First-principles data

Crystal, Case, Functional, H–C distance of the forming or breaking bond in the activated complex [angstrom], Ru–O distance of the forming or breaking bond in the activated complex [angstrom], O–H distance of the forming or breaking bond in the activated complex [angstrom], Shortest of 5 reacting Ru–C distances in the TS geometry [angstrom], "TS Ru–C distance (reacting, longest of 5) [angstrom]"
hydroxylated α-cristobalite SiO2(101) (4.9 single silanols/nm²), "reaction O-H* + Ru(EtCp)2 → O-Ru(EtCp)* + EtCpH (Ru(EtCp)2 = bis(ethylcyclopentadienyl)ruthenium) at a full inhibitor layer of (dimethylamino)trimethylsilane (bound by SiMe3(NMe2) + H* → SiC3H9* + C2H7N; 2.5 per nm²), 1.63 nm² cell", r²SCAN+rVV10, 1.15, 2.68, 1.68, 2.17, 2.41